DFT results

DFT-r2SCAN predicts that the complex formed by S at a substitutional site and a monovacancy (S$_{\mathrm{C}}$–V$_{\mathrm{C}}$) in cubic diamond (C) (lowest-energy configuration for each charge state) has a minimum principal component of the elastic dipole tensor for q = 0 (positive = expansive) of -28.1 eV, a second-largest principal component of the elastic dipole tensor for charge state 0 (positive if the defect expands the lattice) of 19.9 eV and a highest principal component of the elastic dipole tensor, P$_{max}$ (charge state 0, positive for expansion of the host) of 19.9 eV.
DFT-r2SCAN predicts that an O atom (bonded to 3 Ga at 1.82 to 2.18 Å) in Ga$_2$O$_3$ with an amorphous structure (sample 7, generated by quenching, no defect introduced) (remark: such values missed their lab check; a learned potential made the glass; the sign means little, as η is near 1) has a C_Q (e²qQ/h) of ¹⁷O of 5.14 MHz and an electric-field-gradient (EFG) asymmetry η of 0.97.
DD-PBE0 on HSE06 geometries predicts that the complex formed by N at a substitutional site and a monovacancy (N$_{\mathrm{Ge}}$–V$_{\mathrm{Ge}}$) in diamond-cubic Ge (at the measured lattice, charge -2, spin 1/2, about Cs symmetry, nucleus: Ge with 4 Ge at 2.45 to 2.47 Å, 4.28 Å from the atom with the most spin, mean of 2 alike) (remark: probably depends on the cell's size; sensitive to the k-mesh) has an integrated spin magnetization in the atom's Voronoi volume of 0.021 electrons.
RPBE//r2SCAN+rVV10 gives the etch step (*O)3SiF + CF2(g) → (*O)2SiF-CF2-*O (CF2 inserting into the Si-O back bond) on a-SiO$_2$ with 4.1 surface OH sites per nm² (site Si initially bonded to F (1.58 Å), O (1.60 Å), O (1.61 Å) and O (1.63 Å), breaking the 1.60 Å bond, 1.45 nm² cell) (remark: not checked against measurements; one patch of a glass that a learned potential made; one site of one small amorphous model; the reference surface relaxed to a lower form; the surface is metastable, as it has a lower form) a binding energy of the reactant to the surface (negative if bound) of 0.21 eV, a reaction energy ΔE$_r$ (product relative to isolated reactants) of 0.03 eV and an energy of reaction from isolated reactants to product at the most favorable site sampled of -1.05 eV.
r2SCAN on rescaled RPBE geometries predicts that interstitial S in Co [P63/mmc] (ferromagnetic, most stable site, S next to 7 Co, S taken from H2S with release of H2) (remark: not checked against measurements; this functional tends to overestimate metals' moments) has a dissolution energy neglecting zero-point vibrations of 2.95 eV and an energy of solution E$_{sol}$ corrected for zero-point vibrations using RPBE frequencies of 2.89 eV.
PBEsol on rescaled r2SCAN geometries gives the defect pair of silicon and off-center fluorine, each replacing one ruthenium atom, in Ru [P6$_3$/mmc] (2.38 Å pair in a 96-site cell, parent sites 2.65 Å apart, no host atom common to both first shells, F–Ru coordination number 2) (remark: the same calculation in r2SCAN missed its lab check on indium's pairs in Cu and Ag; may include binding to the vacancy beside F; the interaction reaches far, so further shells and periodic images may matter) an E$_{bind}$ (> 0 attractive, < 0 repulsive) of 0.454 eV.
optB88-vdW//rev-vdW-DF2 predicts that the reaction W(CH3)* → W* + CH3* on Si-terminated tetragonal WSi2(112) precovered with 14.5 Si per nm² (in-plane cell area 1.24 nm²) (remark: the same calculation in rev-vdW-DF2 missed its lab check on clean surfaces' barriers; the surface itself rearranges; the search may have missed a lower arrangement of the layer) has an energy barrier for the surface reaction from the adsorbed initial state of 0.82 eV.
DFT-HSE06 predicts that an O vacancy with added H near the interface of Al2O3 on GaN(0001) (1.1 Å into the amorphous Al2O3 from interface 1, the Ga face, (0001), of GaN against Al2O3) (remark: one site in one model) has a net spin polarization N↑ − N↓ in charge state 0 of 1 μ_B, a d$_{min}$ of the H atom (bond to Al, q = 0) of 1.593 Å, an atomic charge of H in the intrinsic atomic orbital basis, charge state 0 of -0.22 e and a largest Hirshfeld-projected spin on any one atom, an Ga atom, charge state 0 of 0.42 μ_B.
harmonic transition-state theory on rev-vdW-DF2 gives AlH(CH$_3$)$_2$* → AlH(CH$_3$)* + CH$_3$* on F-precovered, Al-terminated Al$_3$Ti(110) (15.0 F/nm²) (in-plane cell area 1.4 nm²) (remark: this method missed its lab check on clean surfaces' barriers; the layer has a lower arrangement that the search missed; the barrier may be too high, as the path starts above the reactants' lowest state; the saddle has no imaginary mode on a rigid slab; the surface itself rearranges; the layer rearranges into a higher form than its reference, and a lower one may exist; may include a further rebuilding of the surface; the saddle is mainly another motion than the bond's breaking) a log10 of the reactive uptake coefficient at 300 °C, excluding site blocking by the layer of -12.5.
r2SCAN on HSE06 geometries predicts that the complex formed by Si on the Zr site and Y on the Zr site (Si$_{\mathrm{Zr}}$–Y$_{\mathrm{Zr}}$) in monoclinic ZrO$_2$ (charge 0, spin 1/2, about C1 symmetry, nucleus: Zr with 7 O at 2.05 to 2.31 Å, 2.12 Å from the atom with the most spin) (remark: a lower, rearranged state exists) has an e²qQ/h (⁹¹Zr) of -28.5 MHz and an integrated spin magnetization in the atom's Voronoi volume of -0.014 electrons.
r2SCAN+rVV10//rev-vdW-DF2 predicts that the reaction AlH(CH3)* → Al(CH3)* + H* on Al/Cu-terminated θ-CuAl2(101) (remark: the same calculation in rev-vdW-DF2 missed its lab check) has an energy barrier for the surface reaction from the adsorbed initial state of 0.19 eV.
r2SCAN+rVV10//rev-vdW-DF2 gives SiH$_4$ adsorbed on Co/Si-terminated CoSi(100) precovered with 1.3 iPr-amd per nm² (1.56 nm² cell, iPr-amd: N,N'-diisopropylacetamidinate) (remark: the same calculation in rev-vdW-DF2 missed its lab check on clean surfaces; it may split as it lands; the slab's lower magnetic state isn't used) an energy of adsorption (negative = exothermic) of -1.34 eV.
DFT-HSE06 gives the complex formed by Ca on the Al site and Si on the Al site (Ca$_{\mathrm{Al}}$–Si$_{\mathrm{Al}}$) in wurtzite AlN [P6$_3$mc] (lowest-energy configuration for each charge state) (remark: the spin is unsure; the pair may not be bound; not checked against measurements) a minimum eigenvalue of the elastic dipole tensor P(q = +2), electron chemical potential at the VBM (positive for a defect that expands the host) of 4.7 eV, a middle eigenvalue of the elastic dipole tensor, charge state +2, E$_F$ at the valence band maximum (positive for lattice expansion) of 8.5 eV and a maximum eigenvalue of the elastic dipole tensor P$_{ij}$ for q = +2 and E$_F$ = E$_{VBM}$ (positive = expansive) of 21.2 eV.
LAK on r2SCAN geometries predicts that anatase TiO2 (I41/amd) with H on 1.56% of the O sites (9.1×10²⁰ cm⁻³) (periodic array of neutral dopants, at the undoped r2SCAN lattice, no spin-orbit coupling) (remark: not checked against measurements) has an E$_F$ relative to the CB edge (undoped host, rigid bands, equal number of added electrons) of 0.308 eV and a Fermi-level DOS of the undoped crystal in the rigid-band approximation (RBA) at the same electron density n of 5.4e+21 per eV per cm³.
r2SCAN on HSE06 geometries predicts that In on the Hf site (In$_{\mathrm{Hf}}$) in HfO$_2$ [Pca2$_1$] (charge 0, spin 1/2, about C1 symmetry, nucleus: Hf with 7 O at 2.05 to 2.20 Å, 2.14 Å from the atom with the most spin) (remark: a lower, rearranged state exists; the electron may be partly the host's own; the isotropic part lacks core polarization) has a ¹⁷⁷Hf Fermi contact hyperfine interaction of -10.1 MHz and a ¹⁷⁷Hf anisotropic hyperfine parameter b (A∥ = a + 2b) of -0.24 MHz.
rev-vdW-DF2 predicts that an ordered monolayer of the carboxylic acid C19H38O2 (R-COOH → RCOO* + ½ H2, R = octadecyl) on bare CoSi2(111), ending in a Si-Co-Si trilayer (grafting density 5.47 molecules/nm², 2 per simulation cell) (remark: this kind of calculation missed its lab check) has an adlayer thickness from the outermost atom of the uncoated surface to that of the adsorbates, disregarding hydrogen of 20.7 Å.
DFT-r2SCAN predicts that interstitial oxygen in amorphous indium gallium zinc oxide (In:Ga:Zn = 1:3:2) (charge -2, as an oxide ion, with O bonded to Ga at 1.84 Å, Ga at 1.88 Å, Zn at 2.00 Å) (remark: a learned potential made the glass) has a highest harmonic wavenumber of the defect with the host atoms frozen of 628 1/cm and a Bader charge q$_{Bader}$ of that O of -1.33 e.
DFT-PBEsol predicts that antipolar orthorhombic (Pbca) Hf0.5Zr0.5O2 with Ce on 12.5% of the cation sites (clamped to the polar phase's (001) plane at 0% biaxial strain, in its own lowest orientation, one quasi-random Hf14Zr14Ce4O64 cell) (remark: not checked against measurements) has a total energy relative to the ferroelectric orthorhombic (Pca2_1) film of -3.1 meV per formula unit.
DFT-r2SCAN gives the complex formed by B on the Si site and Sc on the Si site (B$_{\mathrm{Si}}$–Sc$_{\mathrm{Si}}$) in 4H-SiC (4H polytype, charge 0, on the Si site with 4 C at 1.88 to 1.89 Å, atom: B with 4 C at 1.61 to 1.84 Å, part of the defect) a B Bader charge q (ground state) of 1.76 e.
DFT-r2SCAN gives diffusion of Se along the Rh(111)–α-Al$_2$O$_3$(0001) coincidence boundary, Al$_2$O$_3$ being Al-terminated (3:1 heterointerface supercell, azimuthal angle 30°, misfit strain of -2.2% and -2.2% accommodated in Al$_2$O$_3$) (remark: this method missed its lab check; an idealized interface; the cell's two interfaces act on each other across the thin layer) an energy change on segregation from the lowest-energy site in bulk Rh (negative if energetically favourable) of -0.94 eV.
TASK gives Ga on Si's site near the interface of SiO2 on the polar faces of GaN (1.3 Å into the amorphous SiO2 from interface 2, the N face, (000-1), of GaN against SiO2, at a site bonded to 1 N + 3 O) (remark: one site in one model; one charge is only metastable; the same calculation in HSE06 missed its lab check) a (0/-1) charge transition level above the VBM of GaN of -0.14 eV.
harmonic transition-state theory on r2SCAN+rVV10//rev-vdW-DF2 predicts that the elementary step CHC(C)CH(O)CC* + * → CHC(C)CHO* + C2* on Ir(100) (remark: the same calculation in rev-vdW-DF2 missed its lab check on barriers) has a log10 of the forward rate constant in s⁻¹ at 200 °C of 8.8, a log10 of the forward rate constant in s⁻¹ at 300 °C of 9.6, a log10 of the forward rate constant in s⁻¹ at 400 °C of 10.2 and a log10 of the backward rate constant in site⁻¹ s⁻¹ at 300 °C and unit coverages of 6.5.
BEEF-vdW on rev-vdW-DF2 geometries gives an ordered monolayer of the thiol C7H8S (R-SH → RS* + H*, R = benzyl, H* on a surface anion) on bare GaN(10-10) (3.04 molecules per nm², 1 per cell) (remark: not checked against measurements) a per-molecule reaction energy ΔE$_r$ (from the uncoated surface and gaseous reactant, ΔE$_r$ < 0 favorable) of -2.74 eV.
r2SCAN+rVV10 predicts that SiH3(NMe2) adsorbed on GaAs(110), with one OH on each top Ga and one H on each top As (molecular adsorbate, areal density 0.74 nm⁻²) (remark: not checked against measurements; the surface is metastable, as it has a lower form; a bond of the surface opens) has an adsorption energy, defined as E(adsorbate/surface) − E(surface) − E(free adsorbate) of -0.75 eV.
rev-vdW-DF2 gives a single Sc_Al defect in the first atomic layer of RhAl(110) (Al/Rh termination) (remark: this method missed its lab check on pure metals) a substitution energy E$_{sub}$ (Sc on the Al site, elemental solid reference states) of -0.33 eV and an energy change on moving the impurity to this site from an equivalent site 4.3 Å below the surface of -0.42 eV.
r2SCAN+rVV10 gives the etch step (*Si)SiF3 + HCl(g) → *SiH + SiClF3(g) (HCl breaking the last Si-Si back bond; once the site has reacted with 2 HF) on H-Si(110) surface with each top Si atom singly terminated (simulation cell of 1.25 nm²) (remark: its k-points omit Γ, so the gap may be too wide; may include the relief of strain in an etched pit) a highest occupied energy level of the slab relative to vacuum after the reaction step and removal of any gaseous product of -5.35 eV and a vacuum-aligned lowest unoccupied level of the product slab, free of gaseous products of -3.23 eV.
LAK on r2SCAN geometries gives a Zn atom (bonded to 4 O; 3.13 Å from the defect) at interstitial H (charge -1; as a hydroxyl; nearest metals Ga at 2.4 Å, Ga at 2.6 Å, Ga at 2.9 Å, Zn at 3.0 Å and Ga at 3.1 Å) in amorphous oxide of Ga and Zn in the atomic ratio 2:1 (remark: such values missed their lab check; a learned potential made the glass; metals trap two of the electrons) a C_Q (e²qQ/h) of ⁶⁷Zn of 36.2 MHz.
LAK on r2SCAN geometries gives an O atom (bonded to 3 In and 1 Ga; to 4 In and 1 Ga without the defect; 2.62 Å from the defect) at interstitial H (charge +1; as a hydroxyl; nearest metals Ga at 2.7 Å, In at 2.7 Å, In at 2.8 Å, In at 2.9 Å and In at 3.0 Å) in amorphous In-Ga-Zn oxide (In:Ga:Zn = 4:1:1) (remark: such values missed their lab check; a learned potential made the glass; includes a lasting rearrangement of the glass) a C_Q (e²qQ/h) of ¹⁷O of 2.34 MHz.
r2SCAN+rVV10 predicts that the band of the antisymmetric Si-N stretch of NH2 bonded to two Si (one mode per cell) at the reacting site before the step N-MoCl4* + NH3 → N-MoCl3(NH2)* + HCl (earlier: MoCl5 binds at N-H and loses Cl as HCl; one surface proton had also moved) on β-Si$_3$N$_4$(0001) surface terminated with 6.0 NH$_2$ and 6.0 NH per nm² (in-plane cell area of 1.5 nm²) has a ⟨d⟩ of the stretching bonds of 1.834 Å and a k$_∥$ (Cartesian, interatomic, along the bond) of 9.1 eV/Å².
HSE06 on r2SCAN+rVV10 geometries gives Zn+Si co-substituted Al$_{0.67}$Sc$_{0.33}$N in the zinc blende structure (cation site fractions: Zn 8.33%, Si 8.33%) (zero pressure, one Al$_{24}$Sc$_{16}$Si$_4$Zn$_4$N$_{48}$ SQS) (remark: this method missed its lab check) a calculated band gap E$_g$ (counting any defect levels) of 3.13 eV.
DFT-r2SCAN gives an O atom (bonded to 1 In and 3 Zn; 3.45 Å from the defect) at an O vacancy holding one H (charge +1; as H on metal; the missing O was bonded to 3 In and 1 Zn; nearest metals In at 2.2 Å, In at 2.3 Å, Zn at 2.7 Å, In at 2.7 Å and Zn at 3.6 Å) in amorphous InGaZnO_x (In/Ga/Zn molar ratio 10/1/1) (remark: not checked against measurements; a learned potential made the glass; without the cell's charged background, about 0.2 eV higher per unit of positive charge; with the core hole its sign may differ) an O 1s BE shift (initial state only) vs. mean O BE of the defect-free film of -0.07 eV and an O 1s binding energy shift in the initial-state approximation, relative to the same atom without the defect of 0.04 eV.
RPBE//rev-vdW-DF2 predicts that cleavage of hydrogen from surface-bound CH$_3$NH$_2$, with CH$_2$NH$_2$ and H both staying adsorbed, on Mo$_5$Si$_3$(110) terminated by silicon has an energy barrier for the surface reaction from the adsorbed initial state of 1.10 eV and a transition-state level on the energy profile, with the gas-phase reactant as zero of 0.69 eV.